Simulation summary

| crystal | space group | system | functional | remark | defect formation enthalpy ΔH_f [eV] |
|---|---|---|---|---|---|
| trigonal Bi2IrMg6 | P31m, no. 157 | neutral Bi antisite on the Mg site (9-fold site), 27-atom cell, from the pure elements | r2SCAN | doubtful: it includes the strain energy of another functional's geometry | 0.79 |